Simulation summary

HSE06 ΔSCF on r2SCAN geometries predicts that a Zn atom (neighbours O at 1.96, 1.96, 1.96, 2.06 and 2.50 Å; nearest metal Ga at 2.95 Å) in low-density amorphous structure of InGaZnO4 at 5.53 grams per cubic centimetre (pristine, quenched model 8) (remark: not checked against measurements; a learned potential made the glass) has a core-electron binding energy shift ΔCEBE of Zn 2p from the Zn mean in the defect-free film of -0.32 eV. r2SCAN gives a carbon dangling bond (three silicon neighbors) with added hydrogen near the interface between Al2O3 and the (0001) face of 4H-SiC (1.1 Å deep in 4H-SiC, interface 2, C-face (000-1) 4H-SiC/Al2O3) (remark: one site in one model; a lower structure may be missing; the same calculation in HSE06 missed its lab check) a hydrogen binding energy (positive when bound, relative to the free atom) for a charge-conserving reaction at q = 0 of 4.16 eV, an E_bind relative to an isolated H atom (Fermi energy at the 4H-SiC VBM, positive for exothermic binding) of 4.16 eV, a BE w.r.t. free H atom (positive = bound, midgap EF in 4H-SiC) of 3.79 eV and a H removal energy referenced to the free atom at EF = Ev + Eg of 4H-SiC (positive if bound) of 2.49 eV.